{"formula": "diamond(111), with one H on each top C atom, after adsorbing 1.1 O per nm²", "case": "reaction O(g) → O(surface), surface unit cell of 0.88 nm²", "xc": "RPBE//r²SCAN+rVV10", "remark": "r2SCAN+rVV10 missed its lab check on metals", "average ΔE of reaction over the coverage range from zero to the present coverage [eV]": -4.10}
{"formula": "GaAl3P4", "sg": "P-43m", "case": "Co on Al's site, an ordered alloy", "xc": "DD-RSH-CAM", "remark": "this charge state isn't settled", "d_min(Co–P), q = +1 [angstrom]": 2.40, "Co displacement from the ideal lattice site, charge state +1 [angstrom]": 0.00, "d_min(Co–P), q = 0 [angstrom]": 2.40, "Co displacement from the ideal lattice site, charge state 0 [angstrom]": 0.01, "d_min(Co–P), q = -1 [angstrom]": 2.40, "Co displacement from the ideal lattice site, charge state -1 [angstrom]": 0.00}
{"formula": "hexagonal Ru", "sg": "P63/mmc", "case": "Ti-Cl complex (substitutional Ti and off-center substitutional Cl on two Ru sites), supercell, N_sites = 96", "xc": "r²SCAN", "remark": "this method missed its lab check on indium's pairs in Cu and Ag; may include binding to the vacancy beside Cl", "binding energy (most stable structure identified, positive for attraction and negative for repulsion) [eV]": 0.383}
{"formula": "hexagonal Ti", "sg": "P63/mmc", "case": "Ni impurity", "xc": "PBEsol on r²SCAN geometries", "remark": "the same calculation in r2SCAN missed its lab check", "equilibrium activation energy for diffusion by the interstitial mechanism, relative to its most stable site [eV]": 1.35}
{"formula": "the reaction TaI5* → TaI4* + I* on Al-terminated Al3Ta(110) precovered with 17.2 H per nm²", "case": "1.4 nm² cell", "xc": "harmonic transition-state theory on r²SCAN+rVV10//rev-vdW-DF2", "remark": "the same calculation in rev-vdW-DF2 missed its lab check on clean surfaces' barriers; the surface itself rearranges; the search may have missed a lower arrangement of the layer; may include a further rebuilding of the surface; any barrier to entering the layer is left out; may be too fast, as any rise to the separated fragments isn't counted", "log10 of the reactive sticking probability at 300 °C, assuming no blocking by the layer": 0.0}
{"formula": "chd* → cyclo[CH2CHCHCHCHCH]* + H* over rhodium (111) precovered with 3.0 PF3 adsorbates per nm²", "case": "1.01 nm² cell, chd: 1,3-cyclohexadiene", "xc": "harmonic transition-state theory on optB88-vdW//rev-vdW-DF2", "remark": "the same calculation in rev-vdW-DF2 missed its lab check on clean surfaces' barriers; the saddle is mainly another motion than the bond's breaking; may be too fast, as any rise to the separated fragments isn't counted", "base-10 logarithm of the forward reaction rate constant in s⁻¹ at 200 °C": 9.3, "base-10 logarithm of the forward reaction rate constant in s⁻¹ at 300 °C": 10.0, "base-10 logarithm of the forward reaction rate constant in s⁻¹ at 400 °C": 10.5}
{"formula": "α-quartz O2Si", "sg": "P3221", "case": "B_Si–Hf_Si, charge 0, spin 1/2, about C1 symmetry, nucleus: Si with 4 O at 1.61 to 1.63 Å, 3.89 Å from the atom with the most spin", "xc": "HSE", "remark": "the isotropic part lacks core polarization", "²⁹Si a_iso [MHz]": 1.41, "²⁹Si anisotropic hyperfine parameter b (with A∥ = a + 2b) [MHz]": -0.16}
{"formula": "zinc-blende GaP", "sg": "F-43m", "case": "N_P–V_P, 0 charge state, S = 1/2, symmetry close to C1", "xc": "DD-PBE0 on HSE06 geometries", "remark": "this charge is never the stable one", "total spin-up minus spin-down population of the Ga atoms [electrons]": 0.62, "total spin-up minus spin-down population of the N atoms [electrons]": 0.08, "total spin-up minus spin-down population of the P atoms [electrons]": 0.30}
{"formula": "β-ZrF4(-111)", "case": "reaction Zr(OCH3)2* + F* + Si(CH3)3(OCH3)(g) → Zr(OCH3)3* + SiF(CH3)3(g) at a top Zr atom (originally bonded to 6 F), 1.80 nm² cell", "xc": "rev-vdW-DF2//r²SCAN+rVV10", "remark": "not checked against measurements; a state may be metastable", "ΔE_uptake of the ligand [eV]": -0.11}
{"formula": "Pd/Au(111) (single adatom, B step, triangular microfacet)", "xc": "transition-state theory on PBEsol with r²SCAN+rVV10's prefactor", "remark": "the same calculation in r2SCAN+rVV10 missed its lab check on barriers", "single-path rate of terrace migration by hopping at 25 °C [s⁻¹]": 3.9e+10, "single-path rate of terrace migration by hopping at 100 °C [s⁻¹]": 8.8e+10}
{"formula": "bare W(110) surface", "case": "one impact of a neutral 50 eV Ar atom, incident at 30° from the normal, on a line that passes 0.55 Å from W at the top and 0.63 Å from W 2.1 Å below the top, slab at 0 K", "xc": "r²SCAN molecular dynamics", "remark": "one trajectory, not a mean", "Ar kinetic energy after reflection [eV]": 29.90, "retained energy fraction of reflected Ar [%]": 59.8, "angle between the outgoing direction of the reflected Ar and the surface normal [deg]": 48, "angle between the incoming and outgoing velocity vectors of the reflected argon [deg]": 112}
{"formula": "acidic Ge–N hydrolysis of GeF3-NH2 (oxidized Ge nitride surface cluster) with H3O⁺(aq)", "case": "3 additional explicit H₂O, etchant at 1 mol L⁻¹, associative reaction path", "xc": "r²SCAN-D4/SMD//B3LYP-D4", "remark": "this method missed its lab check; the change with temperature is unreliable", "log10 of the pseudo-first-order Eyring rate constant per bond in s⁻¹ at 80 °C and 1 mol/L etchant": -2.0, "log10 of the pseudo-first-order Eyring rate constant per bond in s⁻¹ at 160 °C and 1 mol/L etchant": 0.8}